Simulation summary

According to r2SCAN ΔSCF on r2SCAN+rVV10 geometries, an Al atom (bonded to 2 C and Cl, and to O of the surface) of intact adsorbed AlMe2Cl on bare monoclinic-phase HfO₂ (001) substrate (adsorbed at a surface density of 0.95 × 10¹⁴ per cm²) (remark: its lab check passed, but had no case like this; the surface is metastable, as it has a lower form; its calibration, in a metal, may not carry over; a bond of the surface opens) has an Al 2p3/2 binding energy (referenced to the vacuum level of the adsorbate-free surface, calibrated to one measured line) of 78.61 eV.
At the PBEsol on r2SCAN+rVV10 geometries level, a free-standing (001) film of 5 cation layers cut from tetragonal (P42/nmc) ZrO2 (indexed on a 3.6 × 3.6 × 5.2 Å cell, bare) (remark: not checked against measurements; it may have no barrier to the lower form; only metastable) shows a specific surface energy (mean of both faces) of 1.35 J m-2, an E − E(bulk monoclinic P21/c) of 513.4 meV per cation and a vacuum-level difference ΔE_vac between the two sides (absolute value) of 0.01 eV.
According to r2SCAN+rVV10, a gain peak (mostly the Si-O stretch of O bonded to Mo and Si) in the infrared difference spectrum (after less before, reacting groups only, field normal to the surface, 20 cm-1 line width) of the step O-H* + Mo(NMe2)4 → O-Mo(NMe2)3* + HNMe2 on (101)-oriented alpha-cristobalite SiO₂ with 4.9 Q3 Si-OH surface sites per nm² (supercell cross-section 1.6 nm²) (remark: not checked against measurements; the product may have lower forms) has an IR band strength gained per cell, quoted for a single line with the same peak height of 380 km/mol.
According to TASK, interstitial O near the interface of amorphous HfO2 on amorphous InGaZn4O7 (0.3 Å into the amorphous HfO2 from interface 2, bonded to 1 O at charge +2, bonded to 1 Hf + 1 In + 1 Zn at charge -2) (remark: one site in one model; includes a wider rearrangement of the stack; the defect moves or rebonds away from this site; not converged with the cell's size; the same calculation in HSE06 missed its lab check) has an effective correlation energy U_eff at charge state -1 of -0.40 eV.
According to HISS, aluminum on the zirconium site near the interface of a-ZrO₂ on a-Al₂O₃ (4.7 Å into the amorphous ZrO2 from interface 1, at a site bonded to 6 O, Fermi level at the VBM of amorphous ZrO2, against fcc Al and hcp Zr) (remark: one site in one model; a hybrid's energy for a metal is a doubtful reference; not checked against measurements) has a formation energy for a defect charge of 0 of 4.82 eV and a formation energy for a defect charge of -1 of 6.08 eV.
According to HSE, oxygen interstitial close to the amorphous HfO₂/amorphous InGa₃Zn₂O₈ interface (0.7 Å into the amorphous HfO₂ from interface 1, bonded to 2 O in charge +2 and to 2 Hf + 2 Zn in charge -2, E_F at the VBM of amorphous InGa₃Zn₂O₈, vs. O₂ molecules) (remark: one site in one model; includes a wider rearrangement of the stack; not converged with the cell's size; not checked against measurements) has a formation energy for a defect charge of 0 of 0.70 eV.
At the BEEF-vdW on rescaled rev-vdW-DF2 geometries level, silver replacing one ruthenium atom in the topmost atomic plane of the aluminum/ruthenium-terminated (110) surface of RuAl (remark: the same calculation in rev-vdW-DF2 missed its lab check on pure metals) shows an E_f(Ag_Ru) with respect to solid Ag and Ru of -0.26 eV and an energy change on moving the impurity to this site from an equivalent site 4.2 Å below the surface of -1.11 eV.
According to HSE06 on r2SCAN geometries, a Zn atom (bonded to 4 O; 3.57 Å from the defect) at an O vacancy holding one H (charge -1; as H on metal; the missing O was bonded to 3 Ga; nearest metals Ga at 1.5 Å, Ga at 1.7 Å, Ga at 2.1 Å, Zn at 3.6 Å and Ga at 3.6 Å) in gallium zinc oxide (amorphous, 2 Ga per 1 Zn) (remark: such values missed their lab check; a learned potential made the glass; metals trap two of the electrons) has a ⁶⁷Zn NQCC (C_Q) of 17.5 MHz.
At the optB86b-vdW on r2SCAN geometries level, palladium at the phosphorus position (PdP) in MoP (space group No. 187) (remark: not checked against measurements) shows a dissolution energy of Pd with elemental bulk Pd and P as reference states of 3.09 eV.
According to r²SCAN, a Zn atom (bonded to 4 O; 3.84 Å from the defect) at an O vacancy holding one H (charge -1; as H on metal; the missing O was bonded to 1 In, 1 Ga and 2 Zn; nearest metals In at 2.0 Å, Zn at 2.0 Å, Zn at 2.1 Å, Ga at 2.2 Å and Zn at 3.4 Å) in amorphous In-Ga-Zn oxide (In:Ga:Zn = 1:1:2) (remark: not checked against measurements; a learned potential made the glass; metals trap two of the electrons, and in HSE06 such forms are almost never as stable as charge +1; without the cell's charged background, about 0.2 eV higher per unit of positive charge; with the core hole its sign may differ) has a Zn 1s binding energy shift without final-state effects, relative to the Zn average in the defect-free film of -0.07 eV and a Zn 1s binding energy shift without final-state effects, relative to the same atom in the absence of the defect of 0.02 eV.
According to r²SCAN, a Zn atom (bonded to 4 O; 3.73 Å from the defect) at an O vacancy holding one H (charge +1; as H on metal; the missing O was bonded to 2 In, 1 Ga and 1 Zn; nearest metals Ga at 1.7 Å, In at 2.2 Å, In at 2.5 Å, Zn at 2.5 Å and Ga at 3.2 Å) in a-InGaZnO (In:Ga:Zn = 2:1:3) (remark: not checked against measurements; a learned potential made the glass; without the cell's charged background, about 0.2 eV higher per unit of positive charge; with the core hole its sign may differ) has a Zn 1s binding energy shift without final-state effects, relative to the Zn average in the defect-free film of -0.18 eV and a Zn 1s binding energy shift without final-state effects, relative to the same atom in the absence of the defect of 0.13 eV.
At the HISS level, O-vacancy defect near the interface between GeO₂ and Ge(111) (d = 2.3 Å from interface 1 into a-GeO₂, local coordination 2 × Ge) (remark: one site in one model; one charge is only metastable; the carrier is trapped on other atoms nearby; the same calculation in HSE06 missed its lab check) shows a defect level (0/-2) above E_V of germanium of 1.54 eV.
According to r2SCAN ΔSCF on r2SCAN+rVV10 geometries, a C atom (in a molecule with no bond to the surface; bonded to 2 H, N and C; one of 2 alike) of intact adsorbed SiMe3(NEt2) on amorphous Al₂O₃ with 7.2 OH groups/nm² (adsorbed at a surface density of 0.90 × 10¹⁴ per cm²) (remark: its lab check passed, but had no case like this; one small patch, and a learned potential made the glass; the surface is metastable, as it has a lower form) has a C 1s binding energy (referenced to the vacuum level of the adsorbate-free surface, calibrated to one measured line) of 290.73 eV.
At the r2SCAN on r2SCAN+rVV10 geometries level, a surface Cu atom (bonded to 8 Cu, and to C of the adsorbate; 0.1 Å above the adsorbate-free surface's top heavy atom; one of 2 alike) beside reacted MgCp2 (split into C5H5Mg (on Cu) and C5H5 (on Cu)) on bare Cu(100) (coverage 0.99 per nm²) (remark: other products may be lower) shows a ground-state Bader charge of Cu of 0.14 e and a Bader atomic charge q(Cu) in the core-hole final state, hole charge counted of 0.62 e.
At the rev-vdW-DF2 level, SiH₃SiHSiH₃ on the Si-terminated (112) surface of tetragonal MoSi₂ bearing 9.7 CO species per nm² (cell cross-section 1.24 nm^2) (remark: the surface itself rearranges; the layer rearranges into a lower form than its reference; the layer has a lower arrangement that the search missed; may include a further rebuilding of the surface) shows a net QTAIM charge on the adsorbate of 0.33 e, a change in surface work function after adsorption of -0.20 eV and an upper end of the adsorbate's harmonic vibrational spectrum of 2203 cm^-1.
According to harmonic transition-state theory on rev-vdW-DF2, the dissociation of adsorbed Ni(PF₃)₂ into adsorbed Ni(PF₃) and PF₃ on the Al-terminated NiAl(100) surface (remark: this method missed its lab check on barriers; the barrier may be far too high, as the top wasn't joined to the reactant; no saddle, as the path falls straight to the products) has a log₁₀ of the forward rate constant k_f (s⁻¹) at 200 °C of 7.1, a log₁₀ of the forward rate constant k_f (s⁻¹) at 300 °C of 8.1, a log₁₀ of the forward rate constant k_f (s⁻¹) at 400 °C of 8.9 and a log10 of the reverse reaction rate per site in s⁻¹ at unit coverages and 300 °C of -3.1.